Compound; Symmetry; Case; Method; Remark; Result
monoclinic AuMnO2; C2/m; on the lattice of AgMnO2; PBEsol+SOC; -; computed E_g 0.0 eV
monoclinic zinc metal; C2/m; -; optB88-vdW; doubtful: it includes the strain energy of another functional's geometry; total energy relative to the hexagonal close-packed (A3) phase 14.30 meV/atom
cubic Zn3CdO4; Pm-3m; -; r2SCAN; -; cell volume per atom 11 Å³ per atom
YRuGa5; P4/mmm; -; PBEsol; -; "density of states within about 0.2 eV of the Fermi energy 0.328 states/eV per atom; isotropic shear modulus μ (Hill approximation) 56.63 GPa; Young's modulus (Voigt–Reuss–Hill average) 142.8 GPa; C11 188.2 GPa; C12 34.38 GPa; C13 70.91 GPa"
tetragonal Cs2BaH4; I4/mmm; -; WC; without LO-TO splitting; highest phonon wavenumber at q = 0 (without LO–TO splitting) 1054 cm^-1
monoclinic Tl4Pt2S2TeSe; Cm; -; LDA; -; density of states within about 0.2 eV of the Fermi energy 0.138 states/eV per atom
hexagonal MgPtP; P-6m2; on the lattice of MgNiP; r2SCAN; -; "mean nearest-neighbor separation 2.379 Å; ⟨d_NN⟩ (Pt site, 3-fold coordination) 2.153 Å"
Zr3Sb; Pmmn; -; PET-MAD-S 1.6 (machine-learned potential); -; formation energy -0.4 eV/atom